Calculated properties

gaseous Ge2H6, name: digermane | PBE0-D3(BJ)//ωB97X-D3(BJ) (remark: not checked against measurements) | adiabatic ionization energy 9.19 eV
Mo adatom on Ta(2 ML)/Mo(110), pseudomorphic | transition-state theory on RPBE with r2SCAN+rVV10's prefactor (remark: not checked against measurements; the added element's arrangement is assumed) | hop frequency per pathway in the easiest direction at 25 °C 20000 s⁻¹ | hop frequency per pathway in the easiest direction at 100 °C 860000 s⁻¹ | hop frequency per pathway in the easiest direction at 250 °C 6.1e+07 s⁻¹ | hop frequency per pathway in the easiest direction at 400 °C 6.5e+08 s⁻¹
rutile MgF2 (P42/mnm), O on F's site | HSE06 (remark: not checked against measurements) | E_ZPL (hole capture, initial charge -1) 5.18 eV | reorganization energy for hole capture by the q = -1 defect 1.82 eV | mean energy of the phonons coupled to hole capture by a centre of charge -1 63 meV | HR factor S, lower limit (h⁺ capture, charge state -1) 28.7 | crossing-point barrier for nonradiative multiphonon hole capture by the center in charge state -1 1.56 eV | PL band maximum ħω_max for radiative capture of a VBM hole in charge state -1 3.36 eV
the gas-phase reaction cod → cyclo[CH2CHCHCH2CHCHCHCH] + H2, cod: 1,5-cyclooctadiene | r2SCAN+rVV10//PBE0-D3(BJ) (remark: the same calculation in ωB97M-V missed its lab check on main-group barriers) | enthalpy barrier at 298 K for one step 250.0 kJ/mol